First-principles data

Compound  Space group  Functional  Volume [A^3/atom]
ordered Mg₀.₅Cd₀.₅GeN₂  #7  HSE06+D3  12.1
Bi₂Sb₃As₃O₁₂  #2  r2SCAN meta-GGA  16.9